Computed values

We ran r2SCAN on Cu1 Hf1 Mg1 Zn1 in F-43m, cubic and found that its near-Fermi-level density of states (DOS, window half-width ≈ 0.2 eV) is 0.370 states/eV per atom, its ⟨vF⟩ is 6.755 10⁵ m/s, its Drude plasma energy ħω_p averaged over directions is 5.534 eV and its ρ0λ averaged over transport directions is 11.76 10⁻¹⁶ Ω m².